At the DFT (r2SCAN) level, N on O's site in amorphous InGaZnO4 (at an O site originally bonded to Ga at 1.88 Å, Zn at 2.06 Å, Ga at 2.15 Å, In at 2.18 Å, Fermi level at the conduction band minimum, against ½N2 and ½O2) (remark: a learned potential made the glass; not checked against measurements, and a related check on crystals missed; one site in one model; may include the glass's own relaxation; includes a lasting rearrangement of the glass) shows a defect formation energy E^f[X^q] for q = +1 of 5.39 eV. At the r2SCAN+rVV10//rev-vdW-DF2 level, the CHCHC(CC)CHCHCC adsorbate on Ru(0001) (remark: the same calculation in rev-vdW-DF2 missed its lab check) shows a formation energy w.r.t. CH₄(g) + H₂(g) of 10.61 eV. According to HISS, self-trapped holes (a peroxide at charge +2) in amorphous In-Ga-Zn oxide (In:Ga:Zn = 3:1:1) (on atoms within a few Å of an O site at the top of the valence band, originally bonded to Zn at 1.88 Å, Zn at 1.97 Å, In at 2.09 Å, Fermi level at the conduction band minimum, against the perfect film) (remark: a learned potential made the glass; not checked against measurements, and a related check on crystals missed; a single hole may be bound too weakly; one site in one model) has a defect formation energy E^f[X^q] for q = +1 of 2.41 eV. According to optB88-vdW//rev-vdW-DF2, Ir(CH2CHCH2)(CH2CHCH) adsorbed on Ir(111) (remark: the same calculation in rev-vdW-DF2 missed its lab check) has an energy of formation from Ir(s), CH₄(g) and H₂(g) of 4.78 eV. At the r2SCAN+rVV10//rev-vdW-DF2 level, the CH₂CH(CH₂)O adsorbate on Mo(321) (remark: the same calculation in rev-vdW-DF2 missed its lab check) shows a formation energy referenced to gas-phase CH₄, H₂O and H₂ of 0.88 eV. At the optB88-vdW//rev-vdW-DF2 level, Ir(C₂H₅)F₅* on Al/Ir-terminated IrAl(110) (remark: the same calculation in rev-vdW-DF2 missed its lab check) shows a ΔE_f [Ir(s), CH₄(g), HF(g), H₂(g) reference] of 1.81 eV. According to optB88-vdW//rev-vdW-DF2, PF adspecies on the Al termination of RuAl(100) (remark: the same calculation in rev-vdW-DF2 missed its lab check; some starts fell apart, so it may be short-lived) has a formation energy referenced to gas-phase HF, PH₃ and H₂ of -1.17 eV. At the rev-vdW-DF2 level, cyclo[CCH(O)CH2CH2CCHCH2CH2] adsorbed on Rh(211) (remark: this method missed its lab check) shows a formation energy referenced to gas-phase H₂O, CH₄ and H₂ of 6.85 eV. At the r2SCAN+rVV10//rev-vdW-DF2 level, Al(N(CH3)2)2 adsorbed on Al/Rh-terminated RhAl(110) (remark: the same calculation in rev-vdW-DF2 missed its lab check) shows a ΔE_f [Al(s), CH₄(g), NH₃(g), H₂(g) reference] of 1.25 eV. At the hybrid DFT (HSE06) level, interstitial H near the Si(001)/Si₂N₂O interface (4.5 Å into the amorphous Si2N2O from interface 2, bonded to 1 N at charge +1, bonded to 2 Si at charge -1, Fermi level at the VBM of Si, against H2 molecules) (remark: one site in one model; its depth differs with its charge; not checked against measurements) shows an E^f (q = +1) of -1.40 eV. According to DFT (r2SCAN), an O vacancy near the interface of amorphous SiO2 on amorphous InGaZnO4 (5.3 Å into the amorphous InGaZnO4 from interface 2, at a site bonded to 2 In + 2 Zn, Fermi level at the VBM of amorphous InGaZnO4, against O2 molecules) (remark: one site in one model; not converged with the cell's size; a lower structure may be missing; not checked against measurements) has an E^f (q = +2) of -0.61 eV. At the rev-vdW-DF2 level, Mo((CH3)3CNH2)N adsorbed on Mo/N-terminated β-Mo2N(001) (remark: this method missed its lab check) shows a ΔE_f [Mo(s), CH₄(g), NH₃(g), H₂(g) reference] of 2.07 eV.